Calculated properties

Rh2NiCu4 (space group I4/mmm), at the lattice parameters of Rh2NiZn4
functional: r2SCAN
calculated band gap: 0.0 eV